Calculated properties

Task: estimate the optB88-vdW//r2SCAN+rVV10 result for the reaction O-H* + RuCpEt(CO)2 → O-RuEt(CO)2* + CpH (RuCpEt(CO)2 = dicarbonyl(cyclopentadienyl)(ethyl)ruthenium) on amorphous Al₂O₃ with 7.2×10¹⁴ OH/cm² (1.11 nm² periodic slab model) (remark: r2SCAN+rVV10 missed its lab check on barriers; a higher saddle may lie on the way; one patch of a glass that a learned potential made; the slab has a lower form).
Answer: apparent activation energy relative to the separated reactants 0.11 eV

Q: What does rev-vdW-DF2 on r2SCAN+rVV10 geometries give for the reaction Zn-O + H2O → Zn-OH + H-O of one molecule with one Zn-O bond in amorphous InGaZnO₄ network (lowest of all such bonds tested) (remark: barely checked against measurements; a learned potential made the glass; probably about 0.2 eV too low, to judge by coupled cluster on molecules; the search is unsure in glasses with a metal; the molecule may have easier ways to react; the attacked bond doesn't fully break)?
A: The transition-state energy relative to the gas-phase molecule and pristine glass is 0.16 eV.

Q: What does r2SCAN on r2SCAN+rVV10 geometries give for the reaction Si-N + NH3 → Si-NH2 + H-N of one molecule with one Si-N bond in hydrogenated amorphous silicon nitride (SiN:H) with 20% H (modelled as Si44N62H26) (at one 1.79 Å bond picked for a low transition state and for a low product, with the attacked Si bonded to 1 H and 3 N, and the leaving N to 1 H and 2 Si at angles of 109° and 136° to the bond) (remark: barely checked against measurements; the glass is a bond-switching model; probably about 0.2 eV too low, to judge by coupled cluster on molecules; includes a lasting rearrangement of the glass)?
A: The transition-state energy relative to the gas-phase molecule and pristine glass is 0.43 eV.

Q: What does rev-vdW-DF2//r2SCAN+rVV10 give for the reaction HfCl4 → HfCl3* + Cl* at a full inhibitor layer of pivalic acid (bound by tBuCOOH → C5H9O2* + ½ H2; 3.8 per nm²) on clean Ru(0001) (1.57 nm² periodic slab model) (remark: not checked against measurements; the top may be a constrained point on the way into the layer)?
A: The apparent activation energy relative to the separated reactants is -0.08 eV and the inhibitor-induced shift in transition-state energy (inhibited minus uninhibited surface, each at its best site) is 2.25 eV.

Task: estimate the rev-vdW-DF2//r2SCAN+rVV10 result for the reaction Ru(EtCp)2 → C14H17Ru* + H* (by C-H scission, on the surface's metal atoms; Ru(EtCp)2 = bis(ethylcyclopentadienyl)ruthenium) at a full inhibitor layer of trimethoxy(phenyl)silane (bound by SiPh(OMe)3 → SiC8H11O2* + CH3O*; 1.1 per nm²), less one molecule per cell, on pristine TiN(100) (1.78 nm² periodic slab model) (remark: not checked against measurements; from a constrained structure, not a true saddle; other bonds change too).
Answer: apparent activation energy relative to the separated reactants 0.10 eV, activation energy from the adsorbed state 1.18 eV and inhibitor-induced shift in transition-state energy (inhibited minus uninhibited surface, each at its best site) -0.38 eV

Task: estimate the rev-vdW-DF2//r2SCAN+rVV10 result for the reaction RuO3(OH)* + H2 → RuHO2(OH)2* on AlN(0001), with NH2 on three in four of the top Al atoms and NH3 on the rest, carrying the product of N-H* + RuO4 → N-RuO3(OH)* (1.00 nm² cell) (remark: not checked against measurements; the polar slab has an unscreened field; the reference surface relaxed to a lower form; the surface rearranged as it relaxed).
Answer: apparent activation energy relative to the separated reactants 2.02 eV and max ΔE‡ from a minimum on the path 2.08 eV

Task: estimate the rev-vdW-DF2//r2SCAN+rVV10 result for the reaction HfI4 → HfI4* (between the inhibitors) at a full inhibitor layer of pyridine (bound by pyridine → C5H4N* + ½ H2; 4.7 per nm²), less one molecule per cell, on clean W(110) (1.48 nm² periodic slab model) (remark: not checked against measurements; the inhibitors move aside, over an unknown barrier; the top may be a constrained point on the way into the layer).
Answer: apparent activation energy relative to the separated reactants -0.76 eV and activation energy from the adsorbed state 0.16 eV

Task: estimate the rev-vdW-DF2//r2SCAN+rVV10 result for the reaction O-[C3H9Si]* + MoCl5 → O-MoCl4* + [C3H9Si]Cl at a full inhibitor layer of (dimethylamino)trimethylsilane (bound by SiMe3(NMe2) + H* → SiC3H9* + C2H7N; 2.8 per nm²) on amorphous SiO₂ with 4.1×10¹⁴ OH/cm² (1.45 nm² periodic slab model) (remark: not checked against measurements; one patch of a glass that a learned potential made; the slab has a lower form).
Answer: apparent activation energy relative to the separated reactants 1.22 eV, activation energy from the adsorbed state 1.73 eV, reaction energy to the adsorbed products, relative to the separated reactants 0.03 eV and ΔE, separated reactants → separated products 0.23 eV

Task: estimate the rev-vdW-DF2//r2SCAN+rVV10 result for the reaction Mo(CO)6 → Mo(CO)5* + CO* at a full inhibitor layer of 1-octanethiol (bound by OctSH → C8H17S* + ½ H2; 5.9 per nm²), less one molecule per cell, on clean Mo(110) (1.54 nm² periodic slab model) (remark: not checked against measurements; the reference layer relaxed to a lower form; the top may be a constrained point on the way into the layer).
Answer: apparent activation energy relative to the separated reactants 3.94 eV and inhibitor-induced shift in transition-state energy (inhibited minus uninhibited surface, each at its best site) 8.56 eV

Q: What does PBE0-D3(BJ) on r2SCAN+rVV10 geometries give for the reaction Si-C + HF → Si-F + H-C of one molecule with one Si-C bond in a-SiCN:H with 21 at.% H (modeled as Si₄₆N₃₂C₂₆H₂₈) (for one representative 1.91 Å Si–C bond, attacked Si coordinated by 2 N and 2 C, leaving C by 1 H and 3 Si, at 97°, 112° and 127° to the breaking bond) (remark: barely checked against measurements; the glass is a bond-switching model; this glass's gap and easiest reactions may be those of defects; probably about 0.2 eV too low, to judge by coupled cluster on molecules)?
A: The transition-state energy relative to the gas-phase molecule and pristine glass is 1.47 eV and the ΔE‡ relative to the molecule's lowest minimum beside the bond is 2.02 eV.

Q: What does PBE0-D3(BJ) on r2SCAN+rVV10 geometries give for the reaction P=O + HF → P(F)-OH of one molecule with one P=O bond in amorphous phosphosilicate with a 1:8 phosphorus-to-silicon atom ratio (represented by Si₃₂P₄O₇₄) (at one 1.45 Å bond picked for a low product, with the attacked P bonded to 4 O, and the double bond's O to 1 P) (remark: barely checked against measurements; the glass is a bond-switching model; probably about 0.2 eV too low, to judge by coupled cluster on molecules)?
A: The transition-state energy relative to the gas-phase molecule and pristine glass is 0.48 eV and the ΔE‡ relative to the molecule's lowest minimum beside the bond is 1.09 eV.

Task: estimate the rev-vdW-DF2//r2SCAN+rVV10 result for the reaction N-H* + Ru(tmm)(CO)3 → N-Ru(CO)3(tmm·H)* (Ru(tmm)(CO)3 = tricarbonyl(trimethylenemethane)ruthenium) at a full inhibitor layer of HCOOH (bound by HCOOH + NH2* → CHO2* + NH3; 4.3 per nm²) on non-crystalline Si₃N₄ with 4.3 surface NH₂ and 4.3 surface NH per square nanometer (1.16 nm² periodic slab model) (remark: not checked against measurements; from a constrained structure, not a true saddle; its edge-sharing tetrahedra may be unusually reactive; one patch of a glass that a learned potential made; the slab has a lower form; the true top may be higher).
Answer: apparent activation energy relative to the separated reactants 0.94 eV, activation energy from the adsorbed state 1.48 eV and inhibitor-induced shift in transition-state energy (inhibited minus uninhibited surface, each at its best site) 0.56 eV